Computed values

| formula | system | functional | interatomic distance from Cu to the ligand's O donor atom [Å] |
|---|---|---|---|
| [Cu(H<sub>3</sub>SiO<sub>4</sub>)<sub>2</sub>]- (solvent: water) | linear, singlet, ligand bound by 2 O, protonated at O ×6; ligand, in any protonation state: silicate | B3LYP-D4/C-PCM with no outer waters | 1.862 |